First-principles data

| Formula | Method | Shortest adsorbate-to-substrate C–Co bond distance [Å] | Shortest adsorbate-to-substrate O–Co bond distance [Å] | Longest C–H bond in the adsorbed species [Å] | Length of the longest C-C bond within the adsorbed species [Å] | d(C–O) in the adsorbate [Å] |
|---|---|---|---|---|---|---|
| Co(0001) with adsorbed CH2CHCO | rev-vdW-DF2 | 1.85 | 2.05 | 1.14 | 1.45 | 1.32 |